Computed values

DFT (r2SCAN) run on barium palladium germanide (BaPd2Ge2) in P4/nmm, no. 129 finished: Ba 5p electron count per atom (filled states) = 6.0, centroid of the occupied Ba 5p PDOS (EF = 0) = -13.22 eV, Pd 4d electron count per atom (filled states) = 9.3, centroid of the occupied Pd 4d PDOS (EF = 0) = -3.32 eV, Ge 4s electron count per atom (filled states) = 1.6, centroid of the occupied Ge 4s PDOS (EF = 0) = -8.40 eV
DFT (r2SCAN) run on Pd6Zn5 in Immm finished: Pd 4d partial density of states at the Fermi level per eV per Pd atom = 0.11, Zn 3d partial density of states at the Fermi level per eV per Zn atom = 0.006
DFT (r2SCAN) run on Ca3Zn2Ga3 in Cmcm finished: interband contribution to ε2 at 3 eV = 9.2, interband contribution to ε2 at 5 eV = 4.7
DFT (r2SCAN) run on iridium tin phosphide (Ir2SnP) in P2_1/c, no. 14 finished: interband contribution to ε2 at 3 eV = 17, interband contribution to ε2 at 5 eV = 12
DFT (r2SCAN) run on Y-Pt-Cu compound Y5PtCu4 in P4/mmm, no. 123 finished: nearest-neighbour bond length d(Y–Cu) = 2.99 angstrom, nearest-neighbour bond length d(Y–Pt) = 3.00 angstrom
DFT (r2SCAN) run on K2RhTe3O12 in R-3m, no. 166 finished: maximum integrated spin magnetization within an atomic sphere = 0.50 μB
DFT (r2SCAN) run on Sc-Pd-Ag-In compound ScPdAgIn in F-43m, no. 216 finished: Sc 3d electron count per atom (filled states) = 1.8, centroid of the occupied Sc 3d PDOS (EF = 0) = -2.20 eV, Pd 4d electron count per atom (filled states) = 9.3, centroid of the occupied Pd 4d PDOS (EF = 0) = -3.21 eV, Ag 4d electron count per atom (filled states) = 9.7, centroid of the occupied Ag 4d PDOS (EF = 0) = -5.55 eV
r²SCAN shifted to the HSE06 gap run on yttrium oxyorthogermanate in C2/c, no. 15 finished: static refractive index n(0) = 1.81, high-frequency dielectric constant = 3.29, n(589 nm) = 1.84, double refraction at long wavelengths = 0.024, birefringence at a wavelength of 589 nm = 0.025, V-number = 50 [lab value: Y2GeO5 (phase not stated): refractive index 1.848]
DFT (r2SCAN) run on Cr-Ni-Ga compound CrNi9Ga2 in P4/mmm, no. 123 finished: Ga 4p electron count per atom (filled states) = 2.5, centroid of the occupied Ga 4p PDOS (EF = 0) = -4.41 eV
DFT (r2SCAN) run on dirhodium phosphide in Fm-3m, no. 225 finished: spectral reflectance R(λ) at 450 nm = 59 %, spectral reflectance R(λ) at 550 nm = 49 %, spectral reflectance R(λ) at 633 nm = 49 %, spectral reflectance R(λ) at 650 nm = 49 %
r²SCAN+rVV10 run on C6H5ClN2O in P21/c finished: splitting of the top two valence bands = 0.00 eV
DFT (r2SCAN) run on YMg2Pt2 in I4/mmm finished: Y 4d partial density of states at the Fermi level per eV per Y atom = 0.71, Pt 5d partial density of states at the Fermi level per eV per Pt atom = 0.16